CoRuGaGe [F-43m] by r2SCAN (remark: metallic, and in good metals electrons carry most of the heat) → electron thermal conductivity k_e at 300 K (WF law) 36 W/(m·K), ratio of bulk modulus to shear modulus 4.05, longitudinal elastic wave velocity (v_l) 5.15 km s⁻¹, transverse sound velocity 2.22 km s⁻¹, v_m 2.51 km s⁻¹, T_D 319 K, κ_ph,min 0.98 W/(m·K)